At the DFT (r2SCAN) level, interstitial C in Ta2N (P-31m) (another low site, C next to 6 Ta, host N displaced off the lattice sites, 2.14 Å from the nearest ideal Ta site) shows a shortest C-Ta distance of 2.17 Å and a distance of C from the nearest vacated N site of 2.5 Å.